DFT results

Compound	Space group	Case	Method	Result	lab value
monoclinic Cu(IO3)2	P21	-	r2SCAN+U	enthalpy of formation -0.5 eV/atom	Cu(IO3)2 (phase not stated): formation enthalpy -389.5 kJ/mol (298 K)
monoclinic Mo2N	C2/m	-	DFT (r2SCAN)	magnetic moment 0.0 μ_B/atom	-
monoclinic MgUHf22O24N16	Pm	-	r2SCANh	energy relative to competing phases 50 meV per atom	-
tetragonal ordered In0.25Ga0.75As	I-42m	H_i	the study of a defect (r2SCAN, against HSE06's band edges)	formation energy of the defect with the Fermi level at mid-gap, under growth conditions that favour it 1.88 eV	-